DFT results

Q: What does r2SCAN give for the N_C–Mg_Si pair in 4H-silicon carbide in P6_3mc (polytype 4H, defect charge -1, positions: Si (4-fold C coordination, 1.88-1.89 Å) and C (4-fold Si coordination, 1.88-1.90 Å))?
A: The mean QTAIM charge q(Si) of 2 atoms 4.0 Å from the centre of the defect is 2.75 e.